Calculated properties

Compound	System	Functional	Remark	Result
clean beta-phase Ga2O3(010) substrate after GaCl3 adsorption	coverage 0.73 per nm², intact	r²SCAN+rVV10	the surface is metastable, as it has a lower form; at best metastable, as a reacted form is lower in r2SCAN+rVV10	net charge of the adsorbed species by Bader partitioning 0.06 e; E_vac(after adsorption) − E_vac(before adsorption) 0.00 eV
EtCOOH adsorbed on β-Si3N4(0001) with 6.0 F and 6.0 NH per nm²	coverage 0.67 per nm², intact	r²SCAN+rVV10	-	net charge of the adsorbed species by Bader partitioning 0.03 e; E_vac(after adsorption) − E_vac(before adsorption) -0.40 eV
Mo(NtBu)2(NMe2)2 adsorbed on Si0.5Ge0.5(100)-(2×1), with one H on each dimer atom	coverage 0.41 per nm², intact	r²SCAN+rVV10	one random arrangement of the alloy	net charge of the adsorbed species by Bader partitioning -0.02 e; E_vac(after adsorption) − E_vac(before adsorption) -0.10 eV
CHCHC on the silicon-terminated (021) surface of C49-phase TiSi2 (lattice parameters a < c < b)	-	rev-vdW-DF2	-	net charge of the adsorbed species by Bader analysis -2.11 e; work function shift on adsorption at 1 adsorbate per 1.36 nm² -0.20 eV; top harmonic vibrational frequency of the adsorbed species 3012 cm-1